First-principles data

r²SCAN+rVV10 run on NiCoTe4 in C2/m finished: reflectance at a wavelength of 450 nm = 53 %, reflectance at a wavelength of 550 nm = 56 %, reflectance at a wavelength of 633 nm = 58 %, reflectance at a wavelength of 650 nm = 59 %
r²SCAN+rVV10 run on KLaPaS4 in Imma finished: electron density-of-states effective mass = 1.2 m_e, N_c at room temperature = 3.1e+19 cm^-3, ΔE to next CB (same spin) = 0.00 eV, separation between the spin-up and spin-down conduction band minima = 0.16 eV, hole eff. mass = 25 m_e, hole density-of-states effective mass = 7.4 m_e
DFT-r2SCAN run on Au5Sb in P4/mmm finished: bare plasma frequency ω_pl = 5.88 eV, rms band velocity at the Fermi level = 10.1 ×10⁵ m/s, bulk resistivity × electron mean free path = 14.9 ×10⁻¹⁶ Ω m², minimum plasma frequency = 5.69 eV, largest principal plasma frequency = 6.24 eV, ρλ product along the best axis = 13.6 ×10⁻¹⁶ Ω m²
r²SCAN+U+rVV10 run on KMoCl5 in C2/c finished: m_h* (5° from c*) = 9.9 m_e, effective hole mass along a direction 5° from the a axis = 19 m_e, hole effective mass along the b axis = 28 m_e
DFT-r2SCAN run on PtGe in P63/mmc finished: computed energy gap = 0.00 eV; vs experiment: PtGe (B31, Pnma): band gap 0 eV (a metal, no gap)
r²SCAN+rVV10 run on InSb2Se4Br in C2/m finished: Pugh's ratio B/G = 1.92, v_l = 3.06 km/s, transverse sound velocity = 1.70 km/s, average sound velocity = 1.89 km/s, T_Debye = 186 K, κ_ph,min = 0.39 W/m·K
DFT-r2SCAN run on CaGa2As2 in P63/mmc finished: electron density-of-states effective mass = 0.52 m_e, N_c at room temperature = 9.4e+18 cm^-3, CB1–CB2 separation = 0.16 eV, hole eff. mass = 0.13 m_e, hole density-of-states effective mass = 0.19 m_e, effective density of states in the valence band at room temperature = 2e+18 cm^-3
DFT-r2SCAN run on Hf5NbRu4 in P4/mmm finished: ε_2 at 3 eV excluding the intraband (Drude) term = 16, ε_2 at 5 eV excluding the intraband (Drude) term = 13